DFT results

Q: What does GGA-PBEsol give for cubic TiCoCuNi (F-43m) (lattice fixed to that of TiCoCuAl)?
A: The magnetic moment is 0.11 μ_B/atom.

Task: estimate the GGA-PBEsol result for hexagonal Pu2Co (P-62m) (biaxial ε_∥ = +3.6%, (0001) plane).
Answer: magnetic moment 3.46 μ_B/atom

Q: What does HSE give for cubic CoAg7 (Fm-3m) (remark: not the ground state)?
A: The magnetic moment is 0.26 μ_B/atom.

Q: What does r²SCAN give for Fe4Co4SiGe3 (Pm)?
A: The magnetic moment is 1.22 μ_B/atom.

Q: What does HSE give for BaIrSiO6 (P312) (+4.5% shear strain between [0001] and [11-20])?
A: The magnetic moment is 0.33 μ_B/atom.

Q: What does r2SCAN+rVV10 give for tetragonal Fe3Pt2 (I4/mmm) (lattice fixed to that of Fe3Co2)?
A: The magnetic moment is 1.72 μ_B/atom.

Task: estimate the GGA-PBEsol result for trigonal CoPt (P-3m1) (biaxial ε_∥ = +0.5%, (0001) plane).
Answer: magnetic moment 1.05 μ_B/atom
In experiments on unstrained CoPt (tetragonal, P4/mmm), the saturation moment per atom is 1.18 μB (low temperature).

Q: What does GGA-PBEsol give for LaNiO2 (P4/mmm)?
A: The magnetic moment is 0.03 μ_B/atom.